Calculated properties

Crystal	System	Functional	Remark	EB(Si 2p3/2) (adsorbate-free surface E_vac = 0, calibrated to one experimental line) [eV]	Si 2p3/2 binding energy shift relative to the substrate peak [eV]	Si 2p3/2 initial-state shift vs. the substrate line [eV]	Final-state contribution to the Si 2p3/2 core-level shift relative to the substrate peak [eV]
bare (0001) β-Si3N4	surface Si atom (bonded to 3 N, and to C of the adsorbate; 0.3 Å below the adsorbate-free surface's top heavy atom) beside intact adsorbed hexafluoroacetylacetone (enol), coverage 0.67 per nm²	r2SCAN ΔSCF on r2SCAN+rVV10 geometries	its lab check passed, but had no case like this; the surface is metastable, as it has a lower form; at best metastable, as a reacted form is lower	107.44	0.63	0.66	-0.03